Within r²SCAN+rVV10, Se2Br (Pnma) is found to have a theoretical direct gap E$_{g}$^dir of 0.84 eV.
Within HSE06, LiPbNdIrO6 (P21) (remark: 4f levels left out) is found to have a theoretical direct gap E$_{g}$^dir of 1.65 eV.
Within HSE06, Ca$_{2}$AsI (R$\bar{3}$m) is found to have a theoretical direct gap E$_{g}$^dir of 2.64 eV, a ρ of 3.74 g/cm3 and a formation energy with respect to competing phases of -38 meV per atom.
KMnMoO$_{4}$F (C2/c) was studied in HSE06, where its theoretical direct gap E$_{g}$^dir equals 3.55 eV and its theoretical band-gap energy (incl. SOC) equals 3.53 eV.